Simulation summary

[r2SCAN] lanthanum silver tungsten oxide (LaAgW2O8) in P-1 (remark: has imaginary modes): wavenumber of the most imaginary phonon mode = -16 cm-1, highest phonon frequency ω_max = 917 cm-1, frequency of the uppermost LO branch as q → 0 = 917 cm-1
[r2SCAN] Zr2O(AsO4)2 in C2/m, at 300 K: cubic force at classical thermal amplitudes (% of harmonic) = 15, percent 4-phonon contribution to τ⁻¹ of heat-carrying phonons = 26, percent of lattice heat conduction due to interband phonon tunneling = 15
[r2SCAN+rVV10] BaTe in Pm-3m: average vibrational frequency of the barium atoms = 68 cm-1, average vibrational frequency of the tellurium atoms = 80 cm-1
[r2SCAN] neodymium rhodium silicide (NdRhSi3) in I4mm: energy below which phonons contribute half of the electrical resistivity at 77 K = 15 meV
[r2SCAN] α-Zr5Si4, temp. 300 K (remark: metallic, and in good metals electrons carry most of the heat; the lattice part leaves out scattering by electrons, so may be too high): Wiedemann–Franz estimate of κe at room temperature = 8.9 W m⁻¹ K⁻¹, phonon thermal conductivity in the a direction inside one 100 nm grain = 4.1 W m⁻¹ K⁻¹, single-grain lattice thermal conductivity κl (b axis, 100 nm grain) = 4.1 W m⁻¹ K⁻¹, lattice thermal conductivity along the c axis within a single 100 nm grain = 3.4 W m⁻¹ K⁻¹
[r2SCAN] calcium nitride (Ca3N2) in C2/m: specific heat at constant volume at 298 K = 0.723 J/(g K)
[r2SCAN+SOC] CdI2-type ZrTe2 (remark: The undoped crystal's own electrons and holes change the coefficient by 10 μV/K or more up to 10²⁰ per cm³ at 300 K, up to 10²¹ at 600 K and up to 10²¹ at 900 K, and the second set's often at heavier doping and lower temperature too. Those values, of which some even have their sign reversed, hang on the overlap, and on giving electrons and holes the same relaxation time. r2SCAN can close a real gap. HSE06 gives these bands no gap): relaxation-time-normalized electrical conductivity of the undoped crystal at room temperature = 74 ×10¹⁸ per Ω m s, relaxation-time-normalized electrical conductivity of the undoped crystal at 600 K = 77 ×10¹⁸ per Ω m s, relaxation-time-normalized electrical conductivity of the undoped crystal at 900 K = 81 ×10¹⁸ per Ω m s
[r2SCAN] KYHP3O10 in P-1: high-frequency dielectric constant = 2.55, lattice contribution to the permittivity ε_latt = 4.45, optical index n = 1.60, refractive index anisotropy (Δn) = 0.040, below-gap reflectance = 0.053, clamped-ion polarisability = 16.7 Å³ per formula unit